Simulation summary

Formula, Case, Method, Remark, Result
Ti–O bond cleavage in Ti(OH)3-OTi(OH)3 (a cluster model of TiO2) by Cl⁻ in aqueous solution, "3 additional explicit water molecules, 1 M etchant, pathway in which the metal first binds the incoming group", ωB97M-V/SMD//B3LYP-D4, "this method missed its lab check; the change with temperature is unreliable; the metal has fewer neighbors than in many solids, so may react far more easily than its film; the metal may hold too few waters; ωB97M-V's barriers on metals are below measured ones; forms with a further bridge, which can be much lower, were left out", "ΔG‡(80 °C, largest rise from reactants or any earlier minimum) 69.6 kJ/mol; log10 of the pseudo-first-order Eyring rate constant per bond in s⁻¹ at 80 °C and 1 mol/L etchant 2.6"
m-hafnium dioxide, "Br_O, ground-state configuration in each charge state", HSE06, not checked against measurements, "lowest eigenvalue of the elastic dipole tensor in charge state +1, with the Fermi level at the VBM (positive for lattice expansion) 0.3 eV; elastic dipole tensor, middle principal component, q = +1, EF at VBM, positive if the defect expands the lattice 10.0 eV; P1 in the +1 charge state for EF = Ev (elastic dipole principal values ordered P1 ≥ P2 ≥ P3, positive for dilatation of the crystal) 29.6 eV"